Ga3AlP4 in P-43m, Sr on Al's site, an ordered alloy
functional: DFT (r2SCAN)
Bader charge on Sr for defect charge state q = 0: 1.40 e
Bader charge on Sr for defect charge state q = -1: 1.39 e